| formula | space group | system | theory | ΔEf [eV atom⁻¹] |
|---|---|---|---|---|
| titanium oxide Ti6O | P-31c | non-spin-polarized | r²SCAN | -0.9 |
| intermetallic La2MgRu2 | P4/mbm | - | r²SCAN | -0.1 |
| trirutile V2WO6 | - | - | HSE | -2.5 |
| Ga2AlSb3 | I-4m2 | - | r²SCAN | -0.2 |
| Ba7GeTa16O48 | P31m | - | GGA-PBEsol | -3.0 |
| LiMgPdSn-type TiFeCoAl | - | - | r2SCAN+rVV10 | -0.5 |
| Ra4CoO6 | R-3c | - | r2SCAN+rVV10 | -2.3 |
| CuHgAuSnTe3S | Cm | - | r2SCAN+rVV10 | -0.1 |
| La3Ru2Ge4 | C2/m | - | r2SCAN+rVV10 | -0.8 |
| K8Ag8Bi7RhCl40 | P-1 | - | HSEsol | -1.2 |
| intermetallic Ba2NiIr | R3m | - | r²SCAN | -0.2 |
| intermetallic Ta3Ni | P4_2/n | - | r²SCAN | -0.1 |